{"compound": "gaseous Mn(OH)(CO)3", "system": "name: tricarbonyl(hydroxo)manganese", "method": "ωB97M-V//ωB97X-D3(BJ)", "Mn 3d share of the extra electron's orbital in the relaxed anion [%]": 63, "C 2p share of the extra electron's orbital in the relaxed anion [%]": 15, "O 2p share of the extra electron's orbital in the relaxed anion [%]": 9, "C 2s share of the extra electron's orbital in the relaxed anion [%]": 8, "share of the extra electron's orbital in the relaxed anion that lies outside the free atoms' occupied shells [%]": 5, "root-mean-square radius of the extra electron's orbital in the relaxed anion [Å]": 1.5}
{"compound": "gaseous MnBr(CO)3", "system": "name: bromotricarbonylmanganese", "method": "ωB97M-V//ωB97X-D3(BJ)", "Mn 3d share of the extra electron's orbital in the relaxed anion [%]": 62, "C 2p share of the extra electron's orbital in the relaxed anion [%]": 14, "C 2s share of the extra electron's orbital in the relaxed anion [%]": 8, "O 2p share of the extra electron's orbital in the relaxed anion [%]": 6, "Br 4p share of the extra electron's orbital in the relaxed anion [%]": 5, "share of the extra electron's orbital in the relaxed anion that lies outside the free atoms' occupied shells [%]": 4}
{"compound": "gaseous MnCl(CO)3", "system": "name: tricarbonylchloromanganese", "method": "ωB97M-V//ωB97X-D3(BJ)", "Mn 3d share of the extra electron's orbital in the relaxed anion [%]": 62, "C 2p share of the extra electron's orbital in the relaxed anion [%]": 14, "C 2s share of the extra electron's orbital in the relaxed anion [%]": 8, "O 2p share of the extra electron's orbital in the relaxed anion [%]": 6, "Cl 3p share of the extra electron's orbital in the relaxed anion [%]": 5, "share of the extra electron's orbital in the relaxed anion that lies outside the free atoms' occupied shells [%]": 4}